Sn2HfSiO8 [No. 35] by DFT (PBEsol) => me* 0.31 m0
Li4H3O3I [No. 11] by PW91 => me* 0.48 m0